Simulation summary

formula, system, theory, remark, shortest As–Ga bond length [angstrom], distance from As to its farthest bonded Ga neighbor [angstrom], As–Cl bond length to the adsorbate [angstrom]
pristine GaAs(110), "surface As atom (bonded to 3 Ga, and to Cl of the adsorbate; 0.4 Å below the adsorbate-free surface's top heavy atom) beside reacted Cl2 (split into Cl (on As) and Cl (on Ga)), surface coverage 0.74 nm⁻²", r2SCAN+rVV10, other products may be lower, 2.45, 2.56, 2.21